Computed values

[ωB97M-V//ωB97X-D3(BJ)] the gas-phase dissociation Ru(PhEt)(dmbd)⁻ → Ru(PhEt)⁻ + dmbd, PhEt: ethylbenzene, dmbd: 2,3-dimethylbutadiene (remark: not checked against measurements; the ion is at best metastable): ΔE of dissociation at 0 K = 2.62 eV
[rev-vdW-DF2//r2SCAN+rVV10] HfF4(100) surface, reaction Hf* + 4 F* + 4 CH4(g) → Hf vacancy + Hf(CH3)4(g) + 4 HF(g) at a top Hf atom (originally bonded to 6 F), 1.52 nm² supercell (remark: r2SCAN+rVV10 missed its lab check on which materials etch): overall reaction energy per removed atom = 12.31 eV
[one-shot HSE06 on r2SCAN+rVV10 orbitals and geometries] unsupported 6-cation-layer HfO2 (001) slab cleaved from the monoclinic P21/c phase, 2×1 cell, bare, doped with 1 Si for Hf per 53 Å² cell, dopants in the second cation layer (remark: the same calculation in r2SCAN+rVV10 missed its lab check): segregation energy, E(Si at this site) − E(Si at slab center) = -0.541 eV per Si
[optB88-vdW//rev-vdW-DF2] the reaction CCHCHCHCC* → CCCHCHCC* + H* on Al/Ni-terminated NiAl(110) (remark: the same calculation in rev-vdW-DF2 missed its lab check): barrier height from the adsorbed reactant to the transition state = 1.12 eV
[scalar-relativistic MP2] an isolated pair of neutral C and Zr atoms, lowest electronic state found, spin-unrestricted (remark: unlike r2SCAN's): net number of unpaired electrons at 0.5 Å = 2, net number of unpaired electrons at 0.6 Å = 2
[rev-vdW-DF2] bond scission of adsorbed BH2Cl that gives BHCl* and H* on iridium (111) (remark: this method missed its lab check; only an estimate, as no saddle converged): barrier height from the adsorbed reactant to the transition state = 0.21 eV, ETS − E(gas-phase reactant) = -1.86 eV
[transition-state theory on rev-vdW-DF2//r2SCAN+rVV10 (no better than guessing on published processes)] bare Si(100), with buckled dimers (p(2×2)) versus methylated amorphous SiO2 (a model of SiOCH), with 2.8 Si-CH3 and 1.4 OH per nm², initial uptake of SiH3Cl with no inhibitor, P_prec = 10 Pa (remark: this method missed its lab check on sticking probabilities; first steps on ideal surfaces, not a film's selectivity; one patch of a glass that a learned potential made; the slab may have a lower form; this approach missed its lab check on selectivity): log10 S at 400 °C (S being the uptake rate on bare Si divided by that on SiOCH) = 7.1, log10 S at 500 °C (S being the uptake rate on bare Si divided by that on SiOCH) = 6.0
[PBEsol] Mg,O-codoped wurtzite Al0.75Sc0.25N with 4.17% of the cation sites occupied by Mg and 4.17% of the anion sites by O, relaxed lattice parameters and positions (zero stress), one Al34Sc12Mg2N46O2 SQS, no configurational averaging (remark: the same calculation in r2SCAN+rVV10 missed its lab check): square of the thickness-mode electromechanical coupling factor kt = 19.8 %
[vdW-DF2] W(NtBu)2(NMe2)2 adsorbed on TiN(111), with a full layer of O in the places of the next N, and H on one O in three, coverage 0.62 per nm², intact (remark: not checked against measurements; an idealized termination; at best metastable, as a reacted form is lower in r2SCAN+rVV10): adsorption energy, defined as E(adsorbate/surface) − E(surface) − E(free adsorbate) = -1.11 eV
[ωB97M-V//ωB97X-D3(BJ)] OF2⁺ → F⁺ + OF in the gas phase (remark: not checked against measurements): ΔE of dissociation at 0 K = 6.12 eV
[r2SCAN+rVV10] H–Si(100)(2×1) with one Si–H bond per dimer atom, band of the antisymmetric C-H stretch of CH3 bonded to Si (6 modes per cell) at the reacting site after the step Si-H* + SiMe3Cl → Si-SiMe3* + HCl, 1.2 nm² surface cell (remark: the product may have lower forms): minimum harmonic wavenumber among the band's modes = 3087 1/cm, position of the band's highest-lying mode in the harmonic approximation = 3115 1/cm, band position in the harmonic approximation with the electric vector perpendicular to the surface = 3091 1/cm, IR frequency in the harmonic approximation, with the E-field along the surface = 3104 1/cm
[HSE06] α-AlF3, As-on-F substitution (AsF): d_min(As–F), q = +4 = 1.73 angstrom, distance of the As atom from the lattice site, charge +4 = 0.99 angstrom, d_min(As–F), q = +3 = 1.79 angstrom, distance of the As atom from the lattice site, charge +3 = 1.13 angstrom, d_min(As–F), q = +2 = 2.23 angstrom, distance of the As atom from the lattice site, charge +2 = 1.29 angstrom
[LDA] rutile TiO2 with 2 La for Ti and 1 O vacancy in 16 formula units, lowest arrangement found, stress-free, space group P1, the ideal rutile cell's axes a ≤ b (remark: not checked against measurements; the rutile cell is partly reconstructed; the rutile cell can't hold a distortion that may lower it; the cell is polar, so this may be a frozen ferroelectric's response; undoped rutile TiO2 comes out much too soft; includes local shifts around the defects): point-charge polarization with formal ionic charges = 13.4 μC/cm²
[PBEsol on rescaled r2SCAN geometries (VASP)] cubic Ge [Fd-3m, #227], interstitial He at the (111) extrinsic stacking fault, net charge 0, measured from its minimum-energy position in the bulk (remark: not checked against measurements): relative energy of the site adjacent to 4 germanium atoms at a distance of 0.4 Å from the middle of the fault = 0.013 eV, relative energy of the site adjacent to 6 germanium atoms at a distance of 3.3 Å from the middle of the fault = -0.246 eV
[harmonic transition-state theory on optB88-vdW//rev-vdW-DF2] reaction Ru(C6H6)* → Ru(cyclo[CCHCHCHCHCH])* + H* on Al-terminated RuAl(100) (remark: the same calculation in rev-vdW-DF2 missed its lab check on barriers): log10 k_fwd (s⁻¹) at 200 °C = -9.1, log10 k_fwd (s⁻¹) at 300 °C = -5.3, log10 k_fwd (s⁻¹) at 400 °C = -2.6, log10 of the reverse rate constant in s⁻¹ at 300 °C, per site at unit coverages = 2.6
[RPBE on rescaled r2SCAN geometries] cubic Ag [Fm-3m, #225], isolated 0.95 nm thick (111) slab, 4 ML, T = 300 K, I ∥ [10-1] (remark: not checked against measurements): Sharvin conductance per width GSh/W at a Fermi-level offset of -0.2 eV = 10.8 G₀/nm, Sharvin conductance per width GSh/W at a Fermi-level offset of -0.1 eV = 10.9 G₀/nm, Sharvin conductance per width GSh/W at a Fermi-level offset of +0.1 eV = 11.3 G₀/nm, Sharvin conductance per width GSh/W at a Fermi-level offset of +0.2 eV = 11.4 G₀/nm